* pyrochlore Gd2Zr2O7: r²SCAN net magnetization 0.00 Bohr magnetons per atom
* HoAlO3 perovskite: r²SCAN bulk modulus B0 216 GPa
* HfZr4O(11-3) (#15): r²SCAN surface energy 1.99 J/m^2
* La3InSe6 (#36): Boltzmann equation in r²SCAN+rVV10 off-diagonal fraction κOD/κL at 300 K (BTE, r2SCAN) 7.32 %, highest-to-lowest directional ratio of lattice thermal conductivity κl at 300 K obtained by solving the BTE with r2SCAN force constants 1.27, smallest principal value of the lattice thermal conductivity tensor at 300 K from the Boltzmann transport equation with r²SCAN 1.85 W/m-K, ⟨Γ/ω⟩ (phonon BTE, r2SCAN, 300 K) 1.30 %, r²SCAN+rVV10 κl,avg at T = 300 K 2.14 W/m-K
* Cu4TiSe4 (#215), temperature: 300: Boltzmann equation in r²SCAN lattice thermal conductivity (κxx + κyy + κzz)/3 at 300 K in r2SCAN 3.37 W/m-K, smallest principal value of the lattice thermal conductivity tensor at 300 K from the Boltzmann transport equation with r²SCAN 3.37 W/m-K, highest-to-lowest directional ratio of lattice thermal conductivity κl at 300 K obtained by solving the BTE with r2SCAN force constants 1.00, ⟨Γ/ω⟩ (phonon BTE, r2SCAN, 300 K) 3.20 %, off-diagonal fraction κOD/κL at 300 K (BTE, r2SCAN) 3.11 %
* LuZn3P3 (P63/mmc): HSE net magnetization 0.00 Bohr magnetons per atom
* Sc2Ni12P7 (P-6): r²SCAN D_calc 6.82 g/cc, formation energy ΔEcp relative to the most competing phases -27 meV atom⁻¹, atomisation energy per atom 4.95 eV atom⁻¹, Fermi-level density of states 0.52 per eV per atom
* stannite Cu2CdSnSe4 (#121): r²SCAN, harmonic single-axis r.m.s. atomic displacement √⟨u²⟩ of Sn at T = 298 K (r2SCAN meta-GGA) 0.103 angstrom
* Ca2Zn3Al6 (P-62m): isotropic Eliashberg theory in r²SCAN isotropic Migdal–Eliashberg critical temperature 0.0 K
* AgGaSeS (#9): r²SCAN+rVV10 bulk modulus B0 60 GPa
* Th3OsSe2 (C2/m), gap: HSE06, wavelength: 193, period: 100, width: 30, height: 150: an index that was given by hand (remark: with an index that was given by hand) wire grid polarizer contrast ratio at 193 nm 29.8 dB, TM transmittance of the wire-grid polarizer at 193 nm 27 %, film n at 193 nm 2.40, thin-film extinction coefficient (k) at λ = 193 nm 1.85
* TaO(PO4) (#85): an optimally tuned hybrid (PBE-based) tuned short-range exact-exchange admixture 25.4 %, ⟨r²⟩ − ⟨r⟩² of the Wannier function used for tuning 1.11 Å²
* fluorite-type SrCl2(110): r²SCAN+rVV10 surface energy 0.39 J/m^2
* Ba3Ge2As4 (#14): r²SCAN+rVV10 bulk modulus B0 43 GPa
* Li3SbO4 (#13): r²SCAN maximum zone-center phonon frequency without the nonanalytic correction 722 1/cm, Raman shift of the strongest line from 700 to 1400 cm⁻¹ 722 1/cm, scattering efficiency S of the strongest band at Raman shifts from 700 to 1400 cm⁻¹ 154.8 10⁻⁹ per cm and steradian, peak area of the strongest Raman mode in the 700–1400 cm⁻¹ region normalized to the area of the entire spectrum 40 %, combined scattering efficiency of all Raman peaks from 700 to 1400 cm⁻¹ (longitudinal optical phonons omitted) 154.8 10⁻⁹ per cm and steradian
* Li2TiTeO6 (#13): HSE average volume per atom 10.5 Å³ per atom